Simulation summary

Compound  System  Method  Remark  Arrhenius E$_{des}$ for intact molecular desorption at 250 °C [eV]  log10 of the pre-exponential factor for molecular desorption in s⁻¹ at 250 °C  log10 of the rate coefficient for molecular desorption in s⁻¹ at 150 °C  log10 of the rate coefficient for molecular desorption in s⁻¹ at 250 °C
amorphous Si$_{3}$N$_{4}$ with surface densities of 4.3 NH$_{2}$ and 4.3 NH per nm²  tricarbonyl(2,3-dimethylbutadiene)ruthenium adsorbed on a full inhibitor layer of acetic acid (bound by AcOH + NH2* → C2H3O2* + NH3; 4.3 per nm²), 1.16 nm² cell  transition-state theory on r2SCAN+rVV10  not checked against measurements; one patch of a glass that a learned potential made; the slab has a lower form; with estimated vibrations  0.62  18.4  11.0  12.5